Simulation summary

[r2SCAN] Ti (P63/mmc), Hf substituting for Ti at the unstable stacking fault for 1/3[-12-10] slip on (10-10) (remark: not checked against measurements; this method probably overstates the magnetism): segregation energy at the site closest to the fault plane (negative = bound) = -0.221 eV
[binary-encounter-Bethe (BEB) theory on G0W0 levels//ωB97X-D3(BJ)] gaseous CrO2Cl(NH2), name: amidochlorodioxochromium (remark: not checked against measurements): 12 eV total electron ionisation (EI) cross-section = 0.148 Å², 15 eV total electron ionisation (EI) cross-section = 1.29 Å², 20 eV total electron ionisation (EI) cross-section = 3.90 Å², 30 eV total electron ionisation (EI) cross-section = 7.63 Å², 50 eV total electron ionisation (EI) cross-section = 11.1 Å², 70 eV total electron ionisation (EI) cross-section = 12.1 Å²
[optB86b-vdW on r²SCAN geometries] RhSi (Pnma), substitutional Ru impurity at the Rh site (Ru_Rh) (remark: not checked against measurements): Ru impurity formation energy, referenced to bulk Ru and bulk Rh = 0.52 eV
[r²SCAN on HSE06 geometries] MgO (Fm-3m), Hg on Mg's site, charge -1, spin 1/2, about Oh symmetry, nucleus: Mg with 6 O at 1.93 to 2.13 Å, 4.29 Å from the atom with the most spin, mean of 6 alike (remark: the isotropic part lacks core polarization): A_iso(²⁵Mg) = -6.56 MHz, b(²⁵Mg) = (A∥ − a)/2 = -0.34 MHz
[DD-PBE0 on HSE06 geometries] ZrHfO4 (Pc), complex formed by a substitutional La impurity at the Hf site and a substitutional Ta impurity at the Hf site (La_Hf–Ta_Hf), polar orthorhombic phase, Hf and Zr in alternate (001) planes, charge +1, spin 1/2, about C1 symmetry, nucleus: O with 1 O at 2.08 Å, 1 Hf at 2.10 Å, 1 Zr at 2.10 Å and 1 La at 2.32 Å, with the most spin (remark: a lower, rearranged state exists): ¹⁷O A_iso = -54.6 MHz, ¹⁷O anisotropic HFCC A_aniso (A∥ = A_iso + 2A_aniso) = -84.3 MHz, ¹⁷O C_Q = -8.70 MHz, net spin within the atom's Voronoi cell = 0.513 electrons
[HSE06//r²SCAN+rVV10] lone Ge adatom on an octahedrally coordinated (1T) ZrS2 monolayer (remark: the same calculation in r2SCAN+rVV10 missed its lab check on barriers; the program warned about an electronic state; may depend on the cell and k-mesh): lowest-barrier direction's hop activation energy = 0.539 eV
[DD-PBE0 on HSE06 geometries] zinc-blende SiGe (F-43m), interstitial Mn, an ordered alloy, charge 0, spin 3/2, about C3v symmetry (remark: the ground state is unsure): spin population summed over all Ge atoms = -0.15 electrons, spin population summed over all Mn atoms = 3.16 electrons, spin population summed over all Si atoms = -0.01 electrons
[r2SCAN] In atom dissolved interstitially in amorphous LaAlO3, charge +2 e, most stable site in each amorphous cell, cell-averaged (remark: this method missed its lab check; a learned potential made the glass): NN distance around In = 2.09 angstrom